{"formula": "InGaZnO₄ quenched into the amorphous state at 270 K ps⁻¹", "case": "O atom (bonded to 2 Ga and 2 Zn at 1.84 to 2.33 Å), undefected host, quenched structure no. 6", "xc": "r²SCAN with semicore states", "remark": "such values missed their lab check; a learned potential made the glass", "¹⁷O quadrupolar coupling constant C_Q [MHz]": 2.97}